DFT results

With r2SCAN meta-GGA, we obtain for SnAl3Pt4Sr2 in P-4m2 an imaginary part of the dielectric constant due to interband transitions at 3 eV of 5.2 and an imaginary part of the dielectric constant due to interband transitions at 5 eV of 5.1.